Simulation summary

We ran GGA-PBEsol on Hg<sub>6</sub>S<sub>3</sub>SeTe<sub>2</sub> in P3m1 and found that its formation enthalpy is -0.15 eV/atom.
We ran DFT-LDA on Ca<sub>3</sub>Zn<sub>3</sub>S<sub>5</sub>Se in P3m1 (remark: doubtful: it includes the strain energy of another functional's geometry) and found that its formation enthalpy is -1.30 eV/atom.